Simulation summary

PBE run on half-Heusler SnCuMg finished: cell length a = 6.248 Å, density = 5.627 g/cm^3, mean nearest-neighbour distance = 2.705 Å, min. internuclear distance = 2.705 Å [observed: a = 6.262 Å (MgAgAs type)]
PBEsol run on MgRh, (110) film, about 11 Å thick finished: cell length a = 3.083 Å, b lattice parameter = 4.360 Å, mean nearest-neighbour distance = 2.639 Å, thickness d from the bottommost to the topmost atom = 8.918 Å
LDA run on TaVC2 (R-3m), W_Ta defect, on 1 of 7 sublattice sites finished: cell length a = 3.025 Å, c-axis lattice parameter = 14.61 Å, average distance from the dopant site to its 6 nearest neighbors = 2.155 Å, atomic volume change ΔΩ/Ω_0 = -0.546 %
r2SCAN run on Al2GaPSb2 (I-4m2) finished: cell length a = 4.194 Å, c-axis lattice parameter = 17.73 Å, density = 4.240 g/cm^3, mean nearest-neighbour distance = 2.535 Å, avg. distance from Al to its 4 NNs = 2.543 Å
LDA run on Cd3Zn2S4Te (Cm) finished: cell length a = 6.981 Å, b lattice parameter = 4.030 Å, c-axis lattice parameter = 16.65 Å
PBE run on Nb3Ta2N5 (C2) finished: cell length a = 10.59 Å, b lattice parameter = 5.118 Å, c-axis lattice parameter = 4.135 Å, density = 10.79 g/cm^3, mean nearest-neighbour distance = 2.230 Å, conventional-cell β = 102.6 °
PBE run on SnCdTe3 (R3m), substitutional vanadium impurity at the tin site, on 1 of 7 sublattice sites finished: cell length a = 4.374 Å, c-axis lattice parameter = 27.86 Å, average distance from the dopant site to its 6 nearest neighbors = 2.753 Å, atomic volume change ΔΩ/Ω_0 = -0.350 %
PBEsol run on PtMnAs (F-43m) finished: cell length a = 5.924 Å, density = 10.38 g/cm^3, mean nearest-neighbour distance = 2.565 Å, min. internuclear distance = 2.565 Å
PBE run on HfTiO4 (hafnium titanate) (I-4m2) finished: cell length a = 3.925 Å, c-axis lattice parameter = 10.17 Å, density = 6.155 g/cm^3, mean nearest-neighbour distance = 2.000 Å, avg. distance from Hf to its 6 NNs = 2.081 Å [observed: HfTiO4 (Pbcn): density 7.21 g/cm³]
r2SCAN run on Na3OCl (Pm-3m), Se substituting for Cl, 1 in 8 finished: cell length a = 4.471 Å, average distance from the dopant site to its 12 nearest neighbors = 3.093 Å, atomic volume change ΔΩ/Ω_0 = 0.903 %
PBEsol run on Re2N (P63/mmc), F_N defect, on 1 of 8 sublattice sites finished: cell length a = 2.829 Å, c-axis lattice parameter = 10.01 Å, average distance from the dopant site to its 6 nearest neighbors = 2.323 Å, atomic volume change ΔΩ/Ω_0 = 1.934 %
PBEsol run on Ti2SiGe (P-6m2), As_Ge defect, x_As = 12.5% finished: cell length a = 3.484 Å, c-axis lattice parameter = 6.434 Å, average distance from the dopant site to its 6 nearest neighbors = 2.572 Å, atomic volume change ΔΩ/Ω_0 = -0.048 %